{"formula": "monoclinic hafnium dioxide", "case": "Ta–Sc defect pair (Ta_Hf–Sc_Hf), charge -1, spin 1/2, about C1 symmetry, nucleus: O with 1 Hf at 2.01 Å, 1 Ta at 2.02 Å and 1 Sc at 2.15 Å, 2.02 Å from the atom with the most spin", "xc": "DFT-HSE06", "Np↑ − Np↓ in the atom's PAW sphere [electrons]": 0.004}